Simulation summary

| crystal | space group | case | theory | remark | result |
|---|---|---|---|---|---|
| CdCu2GeS3Se | Cm, No. 8 | - | PET-OMAD-S (machine-learned potential) | - | lowest optical phonon at the zone centre (negative if imaginary) 53.39 cm⁻¹ |
| Sn3ZrS4Se4 | C2/m, No. 12 | As-for-S substitution (next to 3 Sn), As doping level: 12.5% | DFT (PBEsol) | - | density of states within about 0.4 eV of the Fermi level 0.280 states/eV per atom |
| BiAs3Se6 | P21/m, No. 11 | - | PET-OMAD-S (machine-learned potential) | - | energy of formation -0.17 eV per atom |
| YLa2Mg5 | I4/mmm, No. 139 | (110) surface plane, 12.9 Å slab | hybrid DFT (HSE06) | doubtful: it includes the strain energy of another functional's geometry | surface energy 0.86 J/m² |
| Pt2TaS2Se4 | Cm, No. 8 | neutral Pt vacancy (next to 1 S and 5 Se), relative to the pure elements, supercell of 27 atoms | DFT (LDA) | doubtful: it includes the strain energy of another functional's geometry | defect formation energy 2.05 eV |
| Sc4S5Se | C2/m, No. 12 | Ca-for-Sc substitution (next to 5 S and 1 Se), Ca doping level: 12.5% | hybrid DFT (HSE06) | - | calculated widest gap near the Fermi level 0.701 eV; calculated gap between filled and empty levels 0.000 eV |
| Co2PdNi | P-6m2 | - | EAM (force field) | - | lowest optical phonon at the zone centre (negative if imaginary) 79.44 cm⁻¹ |
| Ni2Fe2CoPd2 | Pm | - | DFT (LDA) | - | net moment 1.30 μB per atom |